Calculated properties

DFT-r2SCAN gives a symmetric Σ7 (321)[-111] tilt grain boundary in RuAl (CsCl structure) decorated with Ni on Al sites (GB solute coverage = 1.0 atoms nm⁻²) a nearest-neighbour Ni–Ru spacing (minimum) of 2.49 Å, a nearest-neighbour Ni–Al spacing (minimum) of 2.58 Å, a net atomic charge of the Ni solute from Bader analysis of -0.13 e and an extra boundary-normal displacement of the grains compared with the clean boundary (positive = expansion) of -0.05 Å.